| Crystal | Symmetry | System | Method | Remark | Result |
|---|---|---|---|---|---|
| quartz (silica) | P3$_2$21 | substitutional Fe impurity at the Si site (FeSi), charge +1, spin 3/2, about C2 symmetry, nucleus: Si with 4 O at 1.59 to 1.66 Å, 3.21 Å from the atom with the most spin, mean of 2 alike | r²SCAN on HSE06 geometries | the isotropic part lacks core polarization | A$_{iso}$(²⁹Si) -11.2 MHz; ²⁹Si anisotropic hyperfine parameter b (with A∥ = a + 2b) -1.38 MHz |
| the reaction Mo(PhMe)2* + O* → Mo(PhMe)* + cyclo[C(CH3)(O)CHCHCHCHCH]* on Mo(110) | - | - | harmonic transition-state theory on rev-vdW-DF2 | this method missed its lab check on barriers; the path may rise further; only an estimate, as no saddle converged | common logarithm of the rate constant of the forward reaction in s⁻¹ per site, at 200 °C and unit coverages -0.6; common logarithm of the rate constant of the forward reaction in s⁻¹ per site, at 300 °C and unit coverages 1.5; common logarithm of the rate constant of the forward reaction in s⁻¹ per site, at 400 °C and unit coverages 3.0; base-10 logarithm of the per-site reverse rate constant in s⁻¹ at 300 °C and unit coverages -10.9 |
| one Sn atom on suspended single-layer 1H-MoSe$_2$ with a vacancy cluster of one Mo plus three nearest-neighbour Se atoms, cut from the top face | - | - | HSE06+rVV10 on r²SCAN+rVV10 geometries | the same calculation in r2SCAN+rVV10 missed its lab check | E$_{bind}$ at the most favourable binding site, free-atom reference, positive when bound 3.61 eV; energy relative to an adatom on the pristine sheet at its deepest site -2.50 eV |
| otherwise adsorbate-free Si(001) 2×1 surface with one C atom in the subsurface directly under the adsorption site | - | reaction SiH2Cl* → SiHCl* + H* (decomposition of an adsorbed fragment; the group's H moves to a surface Si atom that is three or more bonds from its site, and its Si atom bonds to a surface Si atom that is two bonds from its site) at the two atoms of one dimer (Si-SiH2Cl and Si-Cl), surface cell area 2.36 nm² | r²SCAN+rVV10 | other bonds change too | H–Si distance for the bond formed in the reaction, in the product 1.49 Å; Si–Si distance for the bond formed in the reaction, in the product 2.39 Å |
| gas-phase dissociative ionization e⁻ + CoMe(CO)4 → Co(CO)4⁺ + CH3 + 2 e⁻ | - | - | r²SCAN-D4//ωB97X-D3(BJ) | not checked against measurements; the double hybrid and the other functionals disagree; a ground state's spin is unsure | thermochemical threshold at 0 K 9.77 eV |
| HfCl4 adsorbed on fluorinated hexagonal La2O3(0001), with 15.0 F per nm² | - | coverage 0.83 per nm², intact | HSE06-D3//r²SCAN+rVV10 | not checked against measurements; one of several forms of this termination; the surface is metastable, as it has a lower form; a bond of the surface opens | E$_{ad}$ (negative values indicate attraction to the surface) -2.11 eV |
| reaction Ta(N(CH3)2)4(NH)* → Ta(N(CH3)2)3(NH)* + N(CH3)2* on N-terminated ε-TaN(10-11) | - | - | harmonic transition-state theory on rev-vdW-DF2 | this method missed its lab check on barriers; no saddle, as the path falls straight to the products | base-10 logarithm of the forward reaction rate constant in s⁻¹ at 200 °C 9.8; base-10 logarithm of the forward reaction rate constant in s⁻¹ at 300 °C 10.4; base-10 logarithm of the forward reaction rate constant in s⁻¹ at 400 °C 10.8; base-10 logarithm of the per-site reverse rate constant in s⁻¹ at 300 °C and unit coverages -8.6 |
| OH-terminated GaN(0001) with H$_2$O replacing OH on one in four of the top Ga atoms | - | adsorbed product of the step O-H* + MoO2Cl2 → O-MoO2Cl* + HCl, adsorbed at an areal density of 0.95/nm² | r²SCAN on r²SCAN+rVV10 geometries | the slab has an unscreened polarization field; the surface is metastable, as it has a lower form; the product may have lower forms | change in the vacuum energy level from the adsorbate-free to the adsorbate-covered surface 1.26 eV |
| N on O's site in a stack of amorphous SiO2 between Ru(0001) electrodes with 1.1 more O per nm² | - | 6.9 Å from the electrode's outer plane at interface 1, in the amorphous SiO2, at a site bonded to 2 Si, 10.5×10¹³ per cm² | r²SCAN | one site in one model; a level is partly filled, so the charge isn't a whole one | number of electrons transferred from the defect to the electrode (Bader) -0.38; charge state of the N atom by Bader charge partitioning -2.12 e |
| CH$_3$C(O)CHCCHCH/Ir(111) adsorption system | - | - | rev-vdW-DF2 | this method missed its lab check | formation energy w.r.t. CH$_4$(g) + H$_2$O(g) + H$_2$(g) 5.04 eV |
| gaseous TiF4(py) | - | py: pyridine | PBE0-D3(BJ) | - | dipole moment of the molecule, μ 7.12 D; ε$_{HOMO}$ -8.60 eV; theoretical E$_{LUMO}$ − E$_{HOMO}$ 6.28 eV; vibrational zero-point energy 265.1 kJ mol⁻¹; S°(298 K) 443 J/(mol K); harmonic frequency of the strongest IR band 728 cm-1 |
| cleavage of hydrogen from surface-bound SiH$_2$Br$_2$, with SiHBr$_2$ and H both staying adsorbed, on Mo$_3$Si(110) terminated by silicon | - | - | harmonic transition-state theory on r²SCAN+rVV10//rev-vdW-DF2 | the same calculation in rev-vdW-DF2 missed its lab check on barriers; it probably has a faster way to split | base-10 logarithm of the forward reaction rate constant in s⁻¹ at 200 °C 10.8; base-10 logarithm of the forward reaction rate constant in s⁻¹ at 300 °C 11.3; base-10 logarithm of the forward reaction rate constant in s⁻¹ at 400 °C 11.7; base-10 logarithm of the per-site reverse rate constant in s⁻¹ at 300 °C and unit coverages 13.1; log10 of the reaction probability per incident gas molecule at 300 °C 0.0 |
| fluorinated wurtzite ZnO(10-10), with 11.9 F per nm² | - | reaction Zn* + 2 F* + 2 CO(g) → Zn vacancy + ZnF2(CO)2(g) at a top Zn atom (originally bonded to 4 F and 1 O), 1.34 nm² cell | RPBE//r²SCAN+rVV10 | not checked against measurements; the surface is metastable, as it has a lower form | overall reaction energy, normalised to the number of atoms removed 1.28 eV |
| Pca2_1 ZrO$_2$:Si with 3.12% Si on the cation sublattice and 3.12% uncompensated O vacancies on the O sublattice | - | stress-free, one Zr$_{31}$SiO$_{62}$ SQS, monodomain, 1 = long axis, 3 = polarization direction with fluorite as the nonpolar reference | HSE06 | not checked against measurements | piezo coefficient d33 -3.2 pm/V; piezo coefficient d31 -3.4 pm/V; piezo coefficient d32 -0.9 pm/V; piezo coefficient d15 -3.3 pm/V; piezo coefficient d24 13.5 pm/V; effective piezoelectric coefficient d33,f of a clamped film along c -4.42 pm/V |
| HfF$_4$ bulk phase | C2/c | etch reaction HfF4(s) + pyridine(g) → HfF4(py)(g) (py = pyridine) | HSE06-D3(BJ)//r²SCAN+rVV10 | only r2SCAN+rVV10 has a lab check's verdict | overall reaction energy, normalised to the number of atoms removed 1.26 eV |
| wurtzite AlN in which Zn replaces 12.5% of the cations and 4.17% of the N sites are left vacant for charge compensation | - | 0 GPa, one Al$_{42}$Zn$_6$N$_{46}$ quasirandom supercell, spatially uniform +P to −P switching through P6_3/mmc | r²SCAN+rVV10 | not checked against measurements | ferroelectric switching barrier 204.8 meV per formula unit; energy of the switched state referenced to the as-built state, dopants staying on the same sites 21.2 meV per formula unit |
| InGaZnO$_4$ (amorphous, low density, 5.24 g/cm³) | - | O atom (bonded to 2 In and 1 Zn; 3.58 Å from the defect) at an O vacancy holding one H (charge +1; as H on metal; the missing O was bonded to 2 In and 2 Zn; nearest metals In at 2.0 Å, Zn at 2.2 Å, In at 2.2 Å, Zn at 2.3 Å and Ga at 3.4 Å) | LAK on r²SCAN geometries | such values missed their lab check; a learned potential made the glass | electric quadrupole coupling constant C_Q of the O-17 nucleus 4.51 MHz |
| amorphous Al2O3 | - | reaction Al-O + H2 → Al-H + H-O of one molecule with one Al-O bond, at one 1.83 Å bond picked for a low transition state and for a low product, with the attacked Al bonded to 5 O, and the leaving O to 3 Al at angles of 118° and 148° to the bond | transition-state theory on r²SCAN+rVV10 | not checked against measurements; a learned potential made the glass; other bonds change too; may be several orders of magnitude too high; the search is unsure in glasses with a metal; includes a lasting rearrangement of the glass; no tunnelling or back reaction | log₁₀ of the pseudo-first-order rate constant per bond in s⁻¹, in equilibrium with gas at 1 bar and 25 °C -4.1 |
| prereaction complex for gas-phase formation of RuHI(CO)$_3$ from Ru(CO)$_3$ and HI by oxidative addition (OA) | - | singlet state | ωB97M-V//ωB97X-D3(BJ) | not checked against measurements | H − H(separated reactants) at 298 K -84.7 kJ mol⁻¹ |
| TiF$_3$* on Si-terminated C54-TiSi$_2$(111) precovered with 8.8 Si*/nm² | - | 1.36 nm² surface supercell | RPBE//rev-vdW-DF2 | the same calculation in rev-vdW-DF2 missed its lab check on clean surfaces | adsorption energy, with more negative values meaning stronger binding -1.02 eV; change in adsorbate binding energy from the clean surface (positive = weakened, negative = strengthened) 0.12 eV |
| interstitial O at the Si-terminated NiSi$_2$(111) ∥ Ta-terminated WC-prototype TaN(0001) coincidence interface | - | A = 0.88 nm² per solute, coincidence lattice of 7:12 surface meshes, azimuthal rotation 10.9°, TaN strained by -1% and -1% | r²SCAN | not checked against measurements; an idealized interface, with no sites tried inside the TaN; the host has moments that may be an artifact; the conductor would break within itself first | free-surface segregation energy (interstitial, bulk NiSi$_2$ reference, solute on the NiSi$_2$ fracture face, negative = binding) -1.34 eV |
| reaction NiCp(NO)(g) + 6 SiH2Cl2(g) → NiSi2(s) + CpH(g) + 4 SiHCl3(g) + 7/2 H2(g) + NO(g) | - | - | optB88-vdW//rev-vdW-DF2 | this method missed its lab check, putting depositions too far uphill | reaction energy (electronic) -0.28 eV; Gibbs free energy of reaction at 200 °C and 1 bar partial pressure of each gas -1.56 eV; Gibbs free energy of reaction at 300 °C and 1 bar partial pressure of each gas -1.79 eV; Gibbs free energy of reaction at 400 °C and 1 bar partial pressure of each gas -2.03 eV |
| amorphous mixed oxide of indium, gallium and zinc in the atomic proportions 1:2:1 | - | Ga atom (neighbours O at 1.81, 1.85, 1.90 and 1.92 Å; nearest metal Ga at 2.73 Å; 4.51 Å from the defect) at an O vacancy (charge +1; the missing O was bonded to 1 In and 2 Ga; nearest metals In at 1.7 Å, Ga at 2.0 Å, Ga at 2.0 Å, Ga at 3.6 Å and Ga at 3.8 Å) | r²SCAN | not checked against measurements; a learned potential made the glass; this method's Ga and In couplings were 30 to 70% too small in two measured radicals; the isotropic part lacks core polarization; this form is never the stable one in HSE06 | isotropic component of the ⁶⁹Ga hyperfine coupling tensor 46.2 MHz; ⁶⁹Ga principal HFCC (smallest in magnitude) 44.5 MHz; intermediate-magnitude principal value of the ⁶⁹Ga hyperfine tensor 44.6 MHz; largest-magnitude principal component of the gallium-69 hyperfine interaction 49.4 MHz |
| H/Si(100)-(2×1) at one H per dimer atom | - | reaction [C4H9O3P]H* + MoCl5 → [C4H9O3P]MoCl4* + HCl at a full inhibitor layer of butylphosphonic acid (bound by BuPO3H2 + H* → PC4H10O3* + H2; 5.1 per nm²), A = 1.18 nm², P = 10 Pa | transition-state theory on rev-vdW-DF2//r²SCAN+rVV10 | not checked against measurements; a chelated product may be lower; from a constrained structure, not a true saddle; its electronic state is in doubt; the separated products may be too high; the true top may be higher; with estimated vibrations | log10 of the net turnover frequency in s⁻¹ at 250 °C, neglecting competing reactions -20.5; log10 of the net turnover frequency in s⁻¹ at 400 °C, neglecting competing reactions -15.9; log10 of the net turnover frequency in s⁻¹ at 550 °C, neglecting competing reactions -13.0 |
| Ge–H bond cleavage by H2O in the GeH(SiH$_3$)$_2$–H cluster model of SiGe in aqueous solution | - | direct reaction in pure water with 3 more waters included explicitly, no intermediate adduct | ωB97M-V/SMD//B3LYP-D4 | this method missed its lab check | Gibbs energy change ΔG for forming the prereaction complex from the separated reactants at 25 °C 21.3 kJ mol⁻¹; relative Gibbs free energy of the TS for Ge–O formation, Ge–H cleavage and 4 H transfers at 25 °C (separated reactants = 0) 188.1 kJ mol⁻¹; relative free energy of the product complex (PC) at 25 °C, with the sum of the isolated reactants set to zero 29.0 kJ mol⁻¹ |
| amorphous mixed oxide of indium, gallium and zinc in the atomic proportions 1:4:1 | - | O vacancy (charge +1; the missing O was bonded to 1 In, 2 Ga and 1 Zn; nearest metals Ga at 1.8 Å, In at 2.3 Å, Zn at 2.7 Å, Ga at 2.8 Å and Zn at 3.2 Å) | r²SCAN | not checked against measurements; a learned potential made the glass; this form is never the stable one in HSE06 | standard deviation of the complete electron paramagnetic resonance line shape from hyperfine coupling to indium, gallium and hydrogen nuclei 126.2 mT; root-mean-square width of the entire electron spin resonance spectrum arising from indium, gallium and hydrogen hyperfine interactions (neglecting the nucleus that broadens it most) 73.5 mT; unpaired-spin participation ratio relative to the cell size (about 170 atoms) 0.042 |
| substitutional defect C_Se in an unsupported 1T-ZrSe$_2$ sheet one monolayer thick | - | - | rev-vdW-DF2 | depends on the cell's size; one charge is never the lowest in HSE06 (negative U); such values missed their lab check | (0/−) CTL above the VBM 0.16 eV; (0/−) CTL below the CBM 0.30 eV; (0/-1) transition level referenced to vacuum -5.60 eV |
| gas-phase dissociative ionization e⁻ + MoCp2Cl → MoCp2⁺ + Cl + 2 e⁻ | - | - | PBE0-D3(BJ)//ωB97X-D3(BJ) | not checked against measurements | thermochemical threshold at 0 K 9.26 eV |
| slab model of the orthorhombic Pca21 Hf$_{0.5}$Zr$_{0.5}$O$_2$ (111) surface (free-standing, 5 cation layers) | - | polar axis: c, cation order: alternating Hf/Zr planes, cell: 1×2 (91 Å²), adsorbates per cell: 1 OH⁻ (positive face) and 1 H⁺ (negative face) | LDA on r²SCAN+rVV10 geometries | not checked against measurements; sensitive to the arrangement of H | ΔE$_{vac}$ (P+ surface minus P− surface) -0.65 eV |
| gaseous Ru(OH)4⁻ | - | quartet, anion of: tetrahydroxoruthenium | ωB97M-V//ωB97X-D3(BJ) | the doublet is spin-contaminated, so the true gap may differ much | electronic energy of the doublet relative to the quartet 0.52 eV |
| product complex of the gas-phase protolysis RhCp(CO)2 + CH3OH → Rh(CH3O)(CO)2 + CpH | - | singlet state | r²SCAN-D4//ωB97X-D3(BJ) | not checked against measurements | H − H(separated reactants) at 298 K 58.2 kJ mol⁻¹ |
| sinoite (disilicon dinitride oxide) | - | oxygen–silicon divacancy (VO–VSi), q = -1, S = 1/2, approximately C1 symmetry | HSE06 | - | total spin population on the N atoms 0.97 electrons; total spin population on the O atoms 0.00 electrons; total spin population on the Si atoms 0.03 electrons |